According to GFN1-xTB (tight binding), SiGe in P-6m2 (+1.6% isotropic strain within the (10-10) plane) has an energy relative to the unstrained cell of 5.458 meV/atom and a mean in-plane stress, positive in tension of 2.308 GPa.
At the PBEsol level, PtCuTi in F-43m shows a formation energy of -0.10 eV per atom.
According to PET-MAD-S 1.6 (machine-learned potential), MoIn2B2 in Imm2 has a formation energy of 0.39 eV per atom.
At the r2SCAN level, FePtPd2 in Fm-3m (at p = 8 GPa) shows a density of states within about 0.2 eV of the Fermi level of 0.669 states/eV per atom, a mean Fermi velocity of 3.418 10⁵ m/s, a spin polarisation near the Fermi level of -33.34 % and a largest spin moment on one atom of 3.461 μB.
According to revPBE, NaAgSe in P4/nmm has a formation energy of -0.67 eV per atom.
At the PBE+U level, LiBaVF6 in P-31c shows a calculated gap between filled and empty bands at the mesh's k-points, which can be wider than the band gap (0 if under 0.1 eV) of 2.61 eV.
According to PET-OMat-S (machine-learned potential), Zn6S5Se in P3m1 (-0.75% isotropic strain within the (0001) plane) has an energy relative to the unstrained cell of 1.045 meV/atom and a mean in-plane stress, positive in tension of -1.091 GPa.
According to PET-OMat-S+D3(BJ) (machine-learned potential), TiZr2O6 in Immm has a volume of 10.4 Å³ per atom.